First-principles data

MoTa4Ti (space group P-1) by DFT (PBEsol) → density of states within about 0.4 eV of the Fermi energy 1.159 states/eV per atom
V2Pd5Au (space group I4/mmm) by HSE06 hybrid DFT (remark: not the ground state) → density of states within about 0.4 eV of the Fermi energy 0.249 states/eV per atom, degree of spin polarisation around EF 22.33 %, maximum spin magnetic moment on a single atom 2.008 Bohr magnetons
AgPd5Se (space group P4/mmm) by r2SCAN+rVV10 → density of states within about 0.4 eV of the Fermi energy 0.494 states/eV per atom
Al3Rh2Ru (space group P4/mmm), Zn on the Al site (Zn_Al) (8-fold site), sublattice concentration 1/12 by DFT-LDA → density of states within about 0.4 eV of the Fermi energy 0.360 states/eV per atom
Au2Nb (space group P6/mmm), Ni on the Nb site (Ni_Nb), sublattice concentration 1/9 by r2SCAN meta-GGA → density of states within about 0.4 eV of the Fermi energy 0.458 states/eV per atom
Nb2Ta2CN3 (space group P-3m1), O on the N site (O_N) (next to 6 Ta), x_O = 16.7% by DFT (PBEsol) → density of states within about 0.4 eV of the Fermi energy 0.387 states/eV per atom
PtSnS3Te (space group Cm), neutral Te on the Sn site (Te_Sn) (site 2 of 2), 24-site supercell by HSEsol → density of states within about 0.4 eV of the Fermi energy 0.077 states/eV per atom
PbCo2La2Ge3Si2 (space group C2) by r2SCAN meta-GGA → density of states within about 0.4 eV of the Fermi energy 0.373 states/eV per atom, polycrystalline shear modulus in the Voigt-Reuss-Hill approximation 54.43 GPa, modulus of elasticity (Hill average) 137.5 GPa, energy of mixing ΔE_mix (reference states: LaCoGe2Si and LaCoPb2Si, both in space group I4mm) 31.66 meV/atom, ν_VRH 0.263, longitudinal sound velocity vl (polycrystalline) 4.728 km s⁻¹
Pt4TiS3Se7 (space group P3m1), neutral Se on the Pt site (Se_Pt) (site 1 of 4), 45-site supercell by rev-vdW-DF2 (remark: doubtful: the average over energy may be far from the value at the Fermi level itself, and can even change the other way) → density of states within about 0.4 eV of the Fermi energy 0.238 states/eV per atom
MnB (space group I41/amd) by r2SCAN meta-GGA → density of states within about 0.4 eV of the Fermi energy 0.336 states/eV per atom, degree of spin polarisation around EF -0.73 %, maximum spin magnetic moment on a single atom 2.337 Bohr magnetons
PtIrGe2 (space group P21/m), neutral Ge vacancy defect (Vac_Ge) (6-fold site), 32-site supercell by DFT (PBEsol) → density of states within about 0.4 eV of the Fermi energy 0.346 states/eV per atom
Zn4PdCa2Si3 (space group P-4m2), Sr on the Ca site (Sr_Ca), sublattice concentration 1/8 by DFT (PBEsol) → density of states within about 0.4 eV of the Fermi energy 0.319 states/eV per atom
YCu4Ga6 (space group P-6m2), Al substituting for Ga (12-fold site), 1 in 18 by DFT-LDA → density of states within about 0.4 eV of the Fermi energy 0.322 states/eV per atom
Al5PtMg (space group P4/mmm), Pb on the Al site (Pb_Al) (11-fold site), sublattice concentration 1/20 by BEEF-vdW → density of states within about 0.4 eV of the Fermi energy 0.340 states/eV per atom
Ti3VGe4Si4 (space group C2), neutral Ge vacancy (next to 3 Ge, 2 Si, 2 Ti and 3 V), 36-atom cell by HSE06 hybrid DFT → density of states within about 0.4 eV of the Fermi energy 0.322 states/eV per atom
Zr2HfNbSi4Bi4 (space group I4mm) by MS0 → density of states within about 0.4 eV of the Fermi energy 0.375 states/eV per atom
CoMnNbHf (space group F-43m) by r2SCAN meta-GGA → density of states within about 0.4 eV of the Fermi energy 0.510 states/eV per atom, degree of spin polarisation around EF 50.00 %, maximum spin magnetic moment on a single atom 1.358 Bohr magnetons
WTaS4 (space group P-6m2), neutral W vacancy defect (Vac_W), 24-site supercell by rev-vdW-DF2 → density of states within about 0.4 eV of the Fermi energy 0.647 states/eV per atom
PdPtRhNb (space group I-4m2), neutral Nb on the Pd site (Nb_Pd), 32-site supercell by r2SCAN+SOC → density of states within about 0.4 eV of the Fermi energy 0.588 states/eV per atom
ZnSnBaSb2 (space group Cc), Se on the Sb site (Se_Sb) (8-fold site), sublattice concentration 1/12 by optPBE-vdW → density of states within about 0.4 eV of the Fermi energy 0.199 states/eV per atom
MgLaNi2As2 (space group C2/m), Cd substituting for Mg, 1 in 4 by optPBE-vdW → density of states within about 0.4 eV of the Fermi energy 0.501 states/eV per atom
A15 AuTa3 (space group Pm-3n), Ag on the Au site (Ag_Au), sublattice concentration 1/8 by SG4 → density of states within about 0.4 eV of the Fermi energy 1.118 states/eV per atom
Co2LuGe2 (space group I4/mmm), In on the Ge site (In_Ge), sublattice concentration 1/10 by optPBE-vdW → density of states within about 0.4 eV of the Fermi energy 0.693 states/eV per atom
Ir2TiCaGe (space group I-4m2), neutral Ti vacancy defect (Vac_Ti), 25-site supercell by r2SCAN meta-GGA → density of states within about 0.4 eV of the Fermi energy 0.575 states/eV per atom